Ca2LuO6Sb (C2/m); PBEsol+D3; mean atomic volume: 12.8 Å^3/atom
silicon disulfide (SiS2) (P42/nmc), in the GeS2 lattice; DFT-LDA (remark: doubtful: a control may not isolate what it is meant to, or may not be quite as described); bulk modulus K: 34 GPa
ferric sulfide (Fe2S3) (C2/m); HSE (remark: doubtful: the cell isn't fully relaxed); density of states within about 0.2 eV of the Fermi energy: 0.168 states/eV per atom; spin polarization P close to the Fermi level: 100 %; maximum local spin moment: 3.508 μ_B
CGe4Si7 (P3m1), biaxially strained by -0.75% in the (0001) plane; GGA-PBEsol; strain energy: 1.441 meV atom⁻¹; mean biaxial stress (tension positive): -1.508 GPa